Simulation summary

| crystal | space group | method | remark | result |
|---|---|---|---|---|
| RuW<sub>2</sub>AlN<sub>4</sub> | P3m1 | PET-OMat-S (machine-learned potential) | - | second-order elastic constant C<sub>44</sub> 60.03 GPa; Poisson's ratio (Voigt–Reuss–Hill average) 0.385; longitudinal wave speed c<sub>L</sub> in a polycrystal 5.550 km/s; transverse wave speed c<sub>T</sub> in a polycrystalline solid 2.399 km/s; θ<sub>D</sub>^el 357.0 K |
| Nb3Sc2Zn | P4/mmm | PET-OMat-S (machine-learned potential) | - | second-order elastic constant C<sub>44</sub> 40.26 GPa; Poisson's ratio (Voigt–Reuss–Hill average) 0.401; longitudinal wave speed c<sub>L</sub> in a polycrystal 4.604 km/s; transverse wave speed c<sub>T</sub> in a polycrystalline solid 1.870 km/s; θ<sub>D</sub>^el 235.8 K |
| Ti<sub>2</sub>Nb<sub>4</sub>CN<sub>5</sub> | P3m1 | PET-OMat-S (machine-learned potential) | - | second-order elastic constant C<sub>44</sub> 119.2 GPa; Poisson's ratio (Voigt–Reuss–Hill average) 0.256; longitudinal wave speed c<sub>L</sub> in a polycrystal 8.405 km/s; transverse wave speed c<sub>T</sub> in a polycrystalline solid 4.814 km/s; θ<sub>D</sub>^el 719.6 K |
| Al<sub>8</sub>In | I4/mmm | PET-OMat-S (machine-learned potential) | - | second-order elastic constant C<sub>44</sub> 19.77 GPa; Poisson's ratio (Voigt–Reuss–Hill average) 0.370; longitudinal wave speed c<sub>L</sub> in a polycrystal 5.078 km/s; transverse wave speed c<sub>T</sub> in a polycrystalline solid 2.305 km/s; θ<sub>D</sub>^el 296.6 K |
| Rb<sub>2</sub>NaInF<sub>6</sub> | I4/m | PET-MAD-S 1.6 (machine-learned potential) | doubtful | second-order elastic constant C<sub>44</sub> 20.32 GPa; Poisson's ratio (Voigt–Reuss–Hill average) 0.271; longitudinal wave speed c<sub>L</sub> in a polycrystal 4.170 km/s; transverse wave speed c<sub>T</sub> in a polycrystalline solid 2.338 km/s; θ<sub>D</sub>^el 306.1 K |
| V<sub>2</sub>SiO<sub>5</sub> | I4<sub>1</sub>/amd | MACE-MPA-0 (machine-learned potential) | - | second-order elastic constant C<sub>44</sub> 47.39 GPa; Poisson's ratio (Voigt–Reuss–Hill average) 0.351; longitudinal wave speed c<sub>L</sub> in a polycrystal 8.024 km/s; transverse wave speed c<sub>T</sub> in a polycrystalline solid 3.840 km/s; θ<sub>D</sub>^el 567.5 K |
| BaBi<sub>2</sub>O<sub>6</sub> | P-31m | DFT-PBEsol | - | second-order elastic constant C<sub>44</sub> 29.69 GPa; maximum phonon frequency at Γ (simulation cell) 553.7 cm^-1; Poisson's ratio (Voigt–Reuss–Hill average) 0.320; longitudinal wave speed c<sub>L</sub> in a polycrystal 4.089 km/s; transverse wave speed c<sub>T</sub> in a polycrystalline solid 2.105 km/s; θ<sub>D</sub>^el 271.2 K |
| Hf<sub>2</sub>MnAu | P4/mmm | PET-OMat-S (machine-learned potential) | - | second-order elastic constant C<sub>44</sub> 44.88 GPa; Poisson's ratio (Voigt–Reuss–Hill average) 0.351; longitudinal wave speed c<sub>L</sub> in a polycrystal 3.780 km/s; transverse wave speed c<sub>T</sub> in a polycrystalline solid 1.811 km/s; θ<sub>D</sub>^el 232.7 K |
| In<sub>2</sub>GaAsSb<sub>2</sub> | I-4m2 | DFT (LDA) | - | second-order elastic constant C<sub>44</sub> 35.40 GPa; Poisson's ratio (Voigt–Reuss–Hill average) 0.281; Vickers hardness H<sub>V</sub> from an empirical formula 4.124 GPa; longitudinal wave speed c<sub>L</sub> in a polycrystal 3.942 km/s; transverse wave speed c<sub>T</sub> in a polycrystalline solid 2.177 km/s; θ<sub>D</sub>^el 233.3 K |
| Ti6WMoC4 | R3m | SevenNet-l3i5 (machine-learned potential) | - | second-order elastic constant C<sub>44</sub> 68.20 GPa; Poisson's ratio (Voigt–Reuss–Hill average) 0.323; longitudinal wave speed c<sub>L</sub> in a polycrystal 6.408 km/s; transverse wave speed c<sub>T</sub> in a polycrystalline solid 3.274 km/s; θ<sub>D</sub>^el 465.6 K |
| Pt<sub>5</sub>AlSn | P4/mmm | PET-OMat-S (machine-learned potential) | - | second-order elastic constant C<sub>44</sub> 78.41 GPa; Poisson's ratio (Voigt–Reuss–Hill average) 0.332; longitudinal wave speed c<sub>L</sub> in a polycrystal 4.053 km/s; transverse wave speed c<sub>T</sub> in a polycrystalline solid 2.031 km/s; θ<sub>D</sub>^el 263.1 K |
| Al7N2P4As | R3m | MACE-MPA-0 (machine-learned potential) | - | second-order elastic constant C<sub>44</sub> 35.22 GPa; Poisson's ratio (Voigt–Reuss–Hill average) 0.331; Vickers hardness H<sub>V</sub> from an empirical formula 5.641 GPa; longitudinal wave speed c<sub>L</sub> in a polycrystal 7.354 km/s; transverse wave speed c<sub>T</sub> in a polycrystalline solid 3.693 km/s; θ<sub>D</sub>^el 470.5 K |
| Hf3W3Ge2Si | P-62m | MACE-MPA-0 (machine-learned potential) | - | second-order elastic constant C<sub>44</sub> 97.76 GPa; Poisson's ratio (Voigt–Reuss–Hill average) 0.305; longitudinal wave speed c<sub>L</sub> in a polycrystal 4.840 km/s; transverse wave speed c<sub>T</sub> in a polycrystalline solid 2.563 km/s; θ<sub>D</sub>^el 333.5 K |
| TiPtCu<sub>2</sub> | P4/mmm | PET-OMat-S (machine-learned potential) | - | second-order elastic constant C<sub>44</sub> 43.02 GPa; Poisson's ratio (Voigt–Reuss–Hill average) 0.396 |
| hexagonal Na<sub>3</sub>P | P6<sub>3</sub>/mmc | PET-OMAD-S (machine-learned potential) | - | second-order elastic constant C<sub>44</sub> 11.10 GPa; Poisson's ratio (Voigt–Reuss–Hill average) 0.252; longitudinal wave speed c<sub>L</sub> in a polycrystal 4.960 km/s; transverse wave speed c<sub>T</sub> in a polycrystalline solid 2.858 km/s; θ<sub>D</sub>^el 331.3 K |
| MgZrAuPd | F-43m | PBEsol+SOC | - | second-order elastic constant C<sub>44</sub> 45.39 GPa; Poisson's ratio (Voigt–Reuss–Hill average) 0.382; longitudinal wave speed c<sub>L</sub> in a polycrystal 4.270 km/s; transverse wave speed c<sub>T</sub> in a polycrystalline solid 1.866 km/s; θ<sub>D</sub>^el 241.2 K |